MgCuO2 [P2_1/m] | r2SCAN | ΔE$_{hull}$: 67 meV atom⁻¹ | cohesive energy (E$_{coh}$): 4.63 eV atom⁻¹ | calculated density: 5.03 g cm⁻³